Computed values

crystal, system, theory, remark, ¹⁷O quadrupolar coupling constant C_Q [MHz]
amorphous InGaZnO₄ with a low mass density of 5.24 g cm⁻³, "O atom (bonded to 4 In at 2.11 to 2.25 Å), melt-quench model no. 2, without defects", HSE06 on r²SCAN geometries, such values missed their lab check; a learned potential made the glass, -2.40